Computed values

[SevenNet-0+D3(BJ) (machine-learned potential)] WMo4S5Se5 (Cm): G_Hill = 19.37 GPa, Hill-averaged Young's modulus = 51.77 GPa, Voigt-Reuss-Hill Poisson ratio ν_VRH = 0.336